{"formula": "NaLiZn2I6", "sg": "Cm", "xc": "r2SCAN", "remark": "doubtful", "hole conductivity effective mass (directional harmonic mean) [m_0]": 0.855}
{"formula": "LuNbO4", "sg": "Cmc2_1", "xc": "HSE06", "aggregate shear-wave velocity VS [km s⁻¹]": 3.049, "Debye characteristic temperature from elastic data [K]": 428.3}
{"formula": "Hf3RuN4", "sg": "Cmmm", "xc": "LDA", "remark": "doubtful: it relaxed to a cell whose proportions differ from the given one's by over 8%", "density of states within about 0.2 eV of the Fermi energy [states/eV per atom]": 0.598}
{"formula": "HfTi2NbN4", "sg": "P3m1", "xc": "HSE06", "density of states within about 0.2 eV of the Fermi energy [states/eV per atom]": 0.337}
{"formula": "In5P2Sb3", "sg": "I-4m2", "xc": "PET-OMat-S+D3(BJ) (machine-learned potential)", "remark": "without LO-TO splitting", "highest phonon wavenumber at q = 0 (without LO–TO splitting) [cm^-1]": 285}
{"formula": "AlWN3", "sg": "P2_1/m", "xc": "PBEsol", "Debye characteristic temperature from elastic data [K]": 334.2}
{"formula": "WIr2Rh", "sg": "Cmcm", "xc": "BEEF-vdW", "density of states within about 0.4 eV of the Fermi energy [states/eV per atom]": 0.688, "ΔH_mix relative to WIr3 (P63/mmc) and WRh3 (P63/mmc) [meV atom⁻¹]": -5.071}
{"formula": "RbLi2Sb", "sg": "R-3m", "xc": "LDA", "enthalpy of formation [eV/atom]": -0.63}
{"formula": "Nb2Mo2Se5Te3", "sg": "P3m1", "xc": "rVV10", "density of states within about 0.4 eV of the Fermi energy [states/eV per atom]": 0.440, "spin polarization near EF [%]": -4.49, "max. atomic spin moment ms [Bohr magnetons]": 0.355}
{"formula": "Ti2C", "sg": "P42/mnm", "xc": "MVS", "density of states within about 0.2 eV of the Fermi energy [states/eV per atom]": 0.578}
{"formula": "GeSb2Se2Te2", "sg": "R-3m", "case": "+1% biaxial strain in the (10-10) plane", "xc": "r2SCAN", "(10-10) out-of-plane strain [%]": -0.793}
{"formula": "SbLaO3", "sg": "R3m", "xc": "HSE06", "cell volume per atom [A^3/atom]": 21.0}
{"formula": "Mo3Ni2", "sg": "C2/m", "xc": "r2SCAN", "enthalpy of formation [eV/atom]": 0.01}
{"formula": "HfSn2", "sg": "Cmcm", "case": "-0.75% biaxial strain in the (001) plane", "xc": "MACE-MPA-0 (machine-learned potential)", "remark": "without LO-TO splitting", "highest phonon wavenumber at q = 0 (without LO–TO splitting) [cm^-1]": 178}
{"formula": "GaAlN2", "sg": "P-4m2", "case": "at 7.5 GPa", "xc": "M05", "calculated minimum direct band gap [eV]": 5.366}
{"formula": "Tl6WO12", "sg": "R-3", "case": "on the lattice of Sc6WO12", "xc": "r2SCAN", "remark": "doubtful", "static dielectric constant": 26.1}